First-principles data

With LC-ωPBE-D3(BJ)/SMD//B3LYP-D4, we obtain for the aqueous cleavage of the Si-O bond of SiF-O at a bridgehead of the cage Si(OSiH2O)3SiH (a cluster model of SiO2) by HF2⁻ (3 additional explicit waters, etchant concentration 1 mol/L, associative mechanism, alternative to the lowest-energy path located) (remark: this method missed its lab check) a Gibbs energy of activation at 25 °C taken as the largest increase from the reactants or any preceding minimum of 51.7 kJ/mol.

With PBE0-D3(BJ)/SMD//B3LYP-D4, we obtain for HF<sub>2</sub>⁻-mediated V–O bond scission in the V<sub>2</sub>O<sub>5</sub> model cluster VO(OH)<sub>2</sub>-OVO(OH)<sub>2</sub> in water (1 M etchant, 3 more waters treated explicitly, bond from the metal to the incoming group forms first) (remark: this method missed its lab check; the metal has fewer neighbors than in many solids, so may react far more easily than its film; the metal may hold too few waters; ωB97M-V's barriers on metals are below measured ones; forms with a further bridge, which can be much lower, were left out) a Gibbs energy of activation at 25 °C taken as the largest increase from the reactants or any preceding minimum of 39.0 kJ/mol and a common logarithm of the transition-state theory (TST) rate per bond per second in 1 molar etchant at 25 °C of 6.0.

With PBE0-D3(BJ)/SMD//B3LYP-D4, we obtain for the aqueous cleavage of the Si-O bond of Si-OH at a corner of the cube Si8O12, whose other corners bear H (a cluster model of SiO2) by F⁻ (1 M etchant, 3 more waters treated explicitly, associative channel) (remark: this method missed its lab check) a Gibbs energy of activation at 25 °C taken as the largest increase from the reactants or any preceding minimum of 112.4 kJ/mol and a common logarithm of the transition-state theory (TST) rate per bond per second in 1 molar etchant at 25 °C of -6.9.

With LC-ωPBE-D3(BJ)/SMD//B3LYP-D4, we obtain for Si–Si bond rupture on H₂O attack in aqueous medium (silicon represented by the cluster SiF<sub>3</sub>–SiH<sub>2</sub>OH) (alternative associative route rather than the lowest found, in neat water with 3 additional explicit waters) (remark: this method missed its lab check) a Gibbs energy of activation at 25 °C taken as the largest increase from the reactants or any preceding minimum of 102.3 kJ/mol.

With r2SCAN-D4/SMD//B3LYP-D4, we obtain for the aqueous cleavage of the Si-H bond of Si(OH)<sub>3</sub>-H by HF<sub>2</sub>⁻ with NH<sub>4</sub>⁺ (3 additional explicit water molecules, 1 M preassociated etchant, associative pathway) (remark: this method missed its lab check) a Gibbs energy of activation at 25 °C taken as the largest increase from the reactants or any preceding minimum of 48.4 kJ/mol and a base-10 logarithm of the per-bond Eyring rate in s⁻¹ at 25 °C and a pre-associated etchant concentration of 1 mol L⁻¹ of 4.3.

Calculations on the aqueous reaction Y(OH)<sub>2</sub>(H<sub>2</sub>O)-OSi(OH)<sub>3</sub> + F⁻ (Y–O cleavage, Y silicate cluster model) (1 M etchant, 3 more waters treated explicitly, bond from the metal to the incoming group forms first) with ωB97M-V/SMD//B3LYP-D4 (remark: this method missed its lab check; the metal has fewer neighbors than in many solids, so may react far more easily than its film; the metal may hold too few waters; ωB97M-V's barriers on metals are below measured ones; forms with a further bridge, which can be much lower, were left out) yield a Gibbs energy of activation at 25 °C taken as the largest increase from the reactants or any preceding minimum of 33.6 kJ/mol and a common logarithm of the transition-state theory (TST) rate per bond per second in 1 molar etchant at 25 °C of 6.9.

With LC-ωPBE-D3(BJ)/SMD//B3LYP-D4, we obtain for the cleavage of the Si-N bond in Si(OH)<sub>3</sub>-NHSi(NH<sub>2</sub>)<sub>3</sub> (a Si3N4 model cluster) by aqueous F⁻ (1 M etchant, 3 more waters treated explicitly, associative channel) (remark: this method missed its lab check; ωB97M-V's Si-N barriers are far below those from measured etch rates) a Gibbs energy of activation at 25 °C taken as the largest increase from the reactants or any preceding minimum of 75.2 kJ/mol and a common logarithm of the transition-state theory (TST) rate per bond per second in 1 molar etchant at 25 °C of -0.4.

With LC-ωPBE-D3(BJ)/SMD//B3LYP-D4, we obtain for OH⁻-mediated Ge–Si bond scission in the SiGe model cluster GeH<sub>2</sub>(SiH<sub>3</sub>)-SiH<sub>3</sub> in water (adduct-free direct pathway, 1 M etchant, 4 added explicit waters) (remark: this method missed its lab check; ωB97M-V's barriers for Ge and SiGe are far above those from measured etch rates) a Gibbs energy of activation at 25 °C taken as the largest increase from the reactants or any preceding minimum of 131.1 kJ/mol and a common logarithm of the transition-state theory (TST) rate per bond per second in 1 molar etchant at 25 °C of -10.2.

Calculations on the cleavage of the Ge–Ge bond in the Ge cluster model GeH<sub>2</sub>(GeH<sub>3</sub>)-GeH<sub>3</sub> by aqueous HF<sub>2</sub>⁻ (no further explicit waters, etchant at 1 mol/L, direct path with no adduct) with r2SCAN-D4/SMD//B3LYP-D4 (remark: this method missed its lab check; with so few waters the barrier may be far off; ωB97M-V's barriers for Ge and SiGe are far above those from measured etch rates) yield a Gibbs energy of activation at 25 °C taken as the largest increase from the reactants or any preceding minimum of 129.1 kJ/mol and a common logarithm of the transition-state theory (TST) rate per bond per second in 1 molar etchant at 25 °C of -9.8.

With ωB97M-V/SMD//B3LYP-D4, we obtain for the aqueous cleavage of the Si-N bond of Si(NH2)3-N(SiH3)2 (a cluster model of silicon nitride) by HF with H3PO4 (3 further explicit waters, etchant at 1 mol/L, its parts already together, associative path) (remark: this method missed its lab check; probably overstates the barrier, as another protonated group would leave first; rough, as its top isn't a saddle; ωB97M-V's Si-N barriers are far below those from measured etch rates) a Gibbs energy of activation at 25 °C taken as the largest increase from the reactants or any preceding minimum of 119.7 kJ/mol.

With PBE0-D3(BJ)/SMD//B3LYP-D4, we obtain for F⁻-induced Si–O bond scission in the SiO<sub>2</sub> model cluster SiF<sub>3</sub>-OSiH<sub>3</sub> in water (1 M etchant, 2 more waters treated explicitly, associative channel) (remark: this method missed its lab check) a Gibbs energy of activation at 25 °C taken as the largest increase from the reactants or any preceding minimum of 46.6 kJ/mol and a common logarithm of the transition-state theory (TST) rate per bond per second in 1 molar etchant at 25 °C of 4.6.

With PBE0-D3(BJ)/SMD//B3LYP-D4, we obtain for the aqueous cleavage of the Si-H bond of Si(OSiH3)(SiH3)2-H (a cluster model of silicon's native oxide) by water (helped by NH3) (3 further explicit waters, etchant at 1 mol/L, associative path) (remark: this method missed its lab check) a Gibbs energy of activation at 25 °C taken as the largest increase from the reactants or any preceding minimum of 56.6 kJ/mol and a common logarithm of the transition-state theory (TST) rate per bond per second in 1 molar etchant at 25 °C of 2.9.

With ωB97M-V/C-PCM//B3LYP-D4, we obtain for the reaction of aqueous OH⁻ with Si(SiH<sub>3</sub>)<sub>3</sub>-Cl (a cluster model of Si after halogen etching) that breaks the Si-Cl bond (4 additional explicit water molecules, 1 M etchant, direct pathway without an adduct, not the lowest path found) (remark: this method missed its lab check; rough, as a constrained structure stands in for a saddle) a Gibbs energy of activation at 25 °C taken as the largest increase from the reactants or any preceding minimum of 33.9 kJ/mol.

With ωB97M-V/SMD//B3LYP-D4, we obtain for the aqueous cleavage of the Si-H bond of SiH-H on an edge of a ten-atom cage cut from silicon and capped with H, as on a (100) face (a cluster model of silicon) by water (helped by NH3) (1 M etchant, 3 more waters treated explicitly, associative channel) (remark: this method missed its lab check) a Gibbs energy of activation at 25 °C taken as the largest increase from the reactants or any preceding minimum of 95.7 kJ/mol, a common logarithm of the transition-state theory (TST) rate per bond per second in 1 molar etchant at 25 °C of -4.0 and a base-10 logarithm of the second-order rate constant per bond in L/(mol·s) from the Eyring equation at 25 °C and infinite dilution of -4.0.

Calculations on the aqueous cleavage of the Si-Ge bond of SiH2(GeH3)-GeH3 (a cluster model of SiGe) by F⁻ (2 further explicit waters, etchant at 1 mol/L, an alternative to the lowest path found, associative path) with r2SCAN-D4/SMD//B3LYP-D4 (remark: this method missed its lab check; rough, as a constrained structure stands in for a saddle; ωB97M-V's barriers for Ge and SiGe are far above those from measured etch rates) yield a Gibbs energy of activation at 25 °C taken as the largest increase from the reactants or any preceding minimum of 59.4 kJ/mol.

With ωB97M-V/C-PCM//B3LYP-D4, we obtain for Hf–N bond cleavage in HfF<sub>3</sub>-NHHf(OH)<sub>3</sub> (a cluster model of an oxidized hafnium nitride surface) by H<sub>3</sub>PO<sub>4</sub> in aqueous solution (1 M etchant, 3 more waters treated explicitly, bond from the metal to the incoming group forms first) (remark: this method missed its lab check; the metal has fewer neighbors than in many solids, so may react far more easily than its film; the metal may hold too few waters; ωB97M-V's barriers on metals are below measured ones; forms with a further bridge, which can be much lower, were left out) a Gibbs energy of activation at 25 °C taken as the largest increase from the reactants or any preceding minimum of 60.9 kJ/mol and a common logarithm of the transition-state theory (TST) rate per bond per second in 1 molar etchant at 25 °C of 2.1.

Calculations on the aqueous oxidation of the Si-Ge bond of SiH2(OH)-GeH3 (a cluster model of SiGe) by H2O2 with NH3 (3 further explicit waters, etchant at 1 mol/L, its parts already together, multistep oxidation) with r2SCAN-D4/SMD//B3LYP-D4 (remark: this method missed its lab check; ωB97M-V's barriers for Ge and SiGe are far above those from measured etch rates) yield a Gibbs energy of activation at 25 °C taken as the largest increase from the reactants or any preceding minimum of 26.1 kJ/mol and a base-10 logarithm of the per-bond Eyring rate in s⁻¹ at 25 °C and a pre-associated etchant concentration of 1 mol L⁻¹ of 8.2.

With r2SCAN-D4/SMD//B3LYP-D4, we obtain for the aqueous cleavage of the Ta-O bond of TaO(OH)2-OTaO(OH)2 (a cluster model of Ta2O5) by F⁻ (2 further explicit waters, etchant at 1 mol/L, a path on which the metal first binds the new group) (remark: this method missed its lab check; rough, as its top isn't a saddle; the metal has fewer neighbors than in many solids, so may react far more easily than its film; the metal may hold too few waters; ωB97M-V's barriers on metals are below measured ones; forms with a further bridge, which can be much lower, were left out) a Gibbs energy of activation at 25 °C taken as the largest increase from the reactants or any preceding minimum of 39.1 kJ/mol and a common logarithm of the transition-state theory (TST) rate per bond per second in 1 molar etchant at 25 °C of 5.9.

With PBE0-D3(BJ)/SMD//B3LYP-D4, we obtain for the aqueous cleavage of the Si-H bond of SiH3-H by acid hydrolysis with H3O⁺ (3 further explicit waters, etchant at 1 mol/L, direct path with no adduct) (remark: this method missed its lab check; probably too high, as the hydronium must stay beside the bond) a Gibbs energy of activation at 25 °C taken as the largest increase from the reactants or any preceding minimum of 124.2 kJ/mol and a common logarithm of the transition-state theory (TST) rate per bond per second in 1 molar etchant at 25 °C of -9.0.

With PBE0-D3(BJ)/SMD//B3LYP-D4, we obtain for the aqueous cleavage of the Si-B bond of SiF3-BH3⁻ (a cluster model of boron-doped silicon) by HF2⁻ (3 further explicit waters, etchant at 1 mol/L, associative path) (remark: this method missed its lab check; continuum solvation is poor at so high a charge) a Gibbs energy of activation at 25 °C taken as the largest increase from the reactants or any preceding minimum of 108.9 kJ/mol and a common logarithm of the transition-state theory (TST) rate per bond per second in 1 molar etchant at 25 °C of -6.3.

With r2SCAN-D4/SMD//B3LYP-D4, we obtain for Si–O bond hydrolysis of Si(OH)<sub>3</sub>-OH in water (neat H₂O, associative path, 6 added explicit H₂O) (remark: this method missed its lab check) a Gibbs energy of activation at 25 °C taken as the largest increase from the reactants or any preceding minimum of 63.5 kJ/mol and a base-10 logarithm of the per-bond Eyring rate (s⁻¹) in neat water at 25 °C of 1.7.

Calculations on aqueous Si–H oxidation of SiF<sub>3</sub>-H with H<sub>2</sub>SO<sub>5</sub> as the oxidant (extra explicit H2O: 3, etchant: 1 M and preassociated, oxidation: multistep) with PBE0-D3(BJ)/SMD//B3LYP-D4 (remark: this method missed its lab check) yield a Gibbs energy of activation at 25 °C taken as the largest increase from the reactants or any preceding minimum of 83.3 kJ/mol and a base-10 logarithm of the per-bond Eyring rate in s⁻¹ at 25 °C and a pre-associated etchant concentration of 1 mol L⁻¹ of -1.8.

With PBE0-D3(BJ)/SMD//B3LYP-D4, we obtain for SnF<sub>3</sub>–OSn(OH)<sub>3</sub> + H2O (aqueous Sn–O cleavage, SnO<sub>2</sub> cluster model) (pure-water hydrolysis, 3 explicit water molecules added) (remark: this method missed its lab check; the metal has fewer neighbors than in many solids, so may react far more easily than its film; the metal may hold too few waters; ωB97M-V's barriers on metals are below measured ones; forms with a further bridge, which can be much lower, were left out) a Gibbs energy of activation at 25 °C taken as the largest increase from the reactants or any preceding minimum of 63.1 kJ/mol and a base-10 logarithm of the per-bond Eyring rate (s⁻¹) in neat water at 25 °C of 1.7.

With ωB97M-V/C-PCM//B3LYP-D4, we obtain for the aqueous cleavage of the Si-Si bond of SiH2(OH)-SiH3 (a cluster model of silicon) by HF2⁻ with NH4⁺ (3 further explicit waters, etchant at 1 mol/L, its parts already together, associative path) (remark: this method missed its lab check; rough, as its top isn't a saddle) a Gibbs energy of activation at 25 °C taken as the largest increase from the reactants or any preceding minimum of 79.5 kJ/mol and a base-10 logarithm of the per-bond Eyring rate in s⁻¹ at 25 °C and a pre-associated etchant concentration of 1 mol L⁻¹ of -1.1.

Calculations on the aqueous cleavage of the Si-N bond of Si(OH)3-NHSiH3 (a cluster model of silicon nitride) by HF2⁻ (2 further explicit waters, etchant at 1 mol/L, an alternative to the lowest path found, associative path) with r2SCAN-D4/SMD//B3LYP-D4 (remark: this method missed its lab check; ωB97M-V's Si-N barriers are far below those from measured etch rates) yield a Gibbs energy of activation at 25 °C taken as the largest increase from the reactants or any preceding minimum of 52.5 kJ/mol.

With LC-ωPBE-D3(BJ)/SMD//B3LYP-D4, we obtain for H<sub>3</sub>PO<sub>4</sub>-induced Si–O bond scission in Si(CH<sub>3</sub>)(OH)<sub>2</sub>–OSiH<sub>3</sub> (low-k OSG cluster model) in water (2 additional explicit waters, etchant concentration 1 mol/L, associative mechanism, alternative to the lowest-energy path located) (remark: this method missed its lab check) a Gibbs energy of activation at 25 °C taken as the largest increase from the reactants or any preceding minimum of 76.9 kJ/mol.

Calculations on the aqueous cleavage of the B-O bond of B(OH)F-OSi(OH)3 (a cluster model of borosilicate glass) by F⁻ with NH4⁺ (3 additional explicit water molecules, 1 M preassociated etchant, associative pathway) with LC-ωPBE-D3(BJ)/SMD//B3LYP-D4 (remark: this method missed its lab check; rough, as its top isn't a saddle) yield a Gibbs energy of activation at 25 °C taken as the largest increase from the reactants or any preceding minimum of 83.3 kJ/mol and a base-10 logarithm of the per-bond Eyring rate in s⁻¹ at 25 °C and a pre-associated etchant concentration of 1 mol L⁻¹ of -1.8.

With r2SCAN-D4/SMD//B3LYP-D4, we obtain for the aqueous oxidation of the Ge-Ge bond of Ge(GeH3)(OH)F-GeH3 (a cluster model of germanium) by H2O2 (3 further explicit waters, etchant at 1 mol/L, multistep oxidation) (remark: this method missed its lab check; ωB97M-V's barriers for Ge and SiGe are far above those from measured etch rates) a Gibbs energy of activation at 25 °C taken as the largest increase from the reactants or any preceding minimum of 69.6 kJ/mol and a common logarithm of the transition-state theory (TST) rate per bond per second in 1 molar etchant at 25 °C of 0.6.

Calculations on the aqueous oxidation of the Si-H bond of Si-H at a corner of a ten-atom cage cut from silicon and capped with H, as on a (111) face (a cluster model of silicon) by H2O2 with NH3 (extra explicit H2O: 3, etchant: 1 M and preassociated, oxidation: multistep) with ωB97M-V/C-PCM//B3LYP-D4 (remark: this method missed its lab check; probably too high, as this functional overestimates saddles with a long O-O bond) yield a Gibbs energy of activation at 25 °C taken as the largest increase from the reactants or any preceding minimum of 124.6 kJ/mol and a base-10 logarithm of the per-bond Eyring rate in s⁻¹ at 25 °C and a pre-associated etchant concentration of 1 mol L⁻¹ of -9.0.

With r2SCAN-D4/SMD//B3LYP-D4, we obtain for the aqueous cleavage of the Si-C bond of SiF3-CH2Si(OH)3 (a cluster model of SiC or SiCO) by acid hydrolysis with H3O⁺ (3 further explicit waters, etchant at 1 mol/L, associative path) (remark: this method missed its lab check; probably too high, as the hydronium must stay beside the bond) a Gibbs energy of activation at 25 °C taken as the largest increase from the reactants or any preceding minimum of 163.6 kJ/mol and a common logarithm of the transition-state theory (TST) rate per bond per second in 1 molar etchant at 25 °C of -15.9.

With LC-ωPBE-D3(BJ)/SMD//B3LYP-D4, we obtain for HF-induced Si–C bond scission in Si(OH)<sub>3</sub>–CH<sub>3</sub> (low-k OSG cluster model) in water (2 further explicit waters, etchant at 1 mol/L, a second alternative to the lowest path found, dissociative path) (remark: this method missed its lab check; rough, as a constrained structure stands in for a saddle) a Gibbs energy of activation at 25 °C taken as the largest increase from the reactants or any preceding minimum of 187.3 kJ/mol.

Calculations on the aqueous cleavage of the Si-O bond of Si(OH)-O at a bridgehead of the cage Si(OSiH2O)3SiH (a cluster model of SiO2) by water (helped by H3PO4) (3 additional explicit waters, etchant concentration 1 mol/L, associative mechanism, alternative to the lowest-energy path located) with ωB97M-V/SMD//B3LYP-D4 (remark: this method missed its lab check) yield a Gibbs energy of activation at 25 °C taken as the largest increase from the reactants or any preceding minimum of 89.1 kJ/mol.